First-principles data

compound & case & functional & remark & harmonic wavenumber (intensity-weighted mean) [cm-1] \\
\hline
α-cristobalite SiO$_{2}$(101) slab bearing 4.9 single silanols (≡Si-OH) per square nanometer of surface & band of the rock of CH3 bonded to Si (the highest in wavenumber of 3 such; 3 modes per cell) at the reacting site before the step O-SiMe3* + WF6 → O-WF5* + SiMe3F (earlier: SiMe3(NMe2) binds at O-H and loses NMe2 as HNMe2), simulation cell of 1.6 nm² & GGA-PBEsol & such values missed their lab check in r2SCAN+rVV10 & 831 \\